DFT-HSE06 run on elemental silicon (Si), Mo_i defect, charge +1, spin 1/2, about C3v symmetry, nucleus: Si with 4 Si at 2.36 to 2.37 Å, 5.93 Å from the atom with the most spin, mean of 3 alike (remark: sensitive to the k-mesh; the isotropic part lacks core polarization) finished: ²⁹Si A-tensor principal component of least magnitude = -5.29 MHz, ²⁹Si A-tensor principal component of second-largest magnitude = -5.34 MHz, ²⁹Si principal hyperfine coupling constant of largest magnitude = -8.42 MHz
DFT-HSE06 run on 4H-SiC (space group P63mc), interstitial Ti, 4H polytype, charge 0, spin 1, about Cs symmetry, nucleus: Si with 4 C at 1.79 to 1.99 Å and 1 Ti at 2.22 Å, 2.22 Å from the atom with the most spin, mean of 2 alike (remark: the ground state is unsure; the isotropic part lacks core polarization) finished: ²⁹Si A-tensor principal component of least magnitude = 0.82 MHz, ²⁹Si A-tensor principal component of second-largest magnitude = -1.93 MHz, ²⁹Si principal hyperfine coupling constant of largest magnitude = -8.71 MHz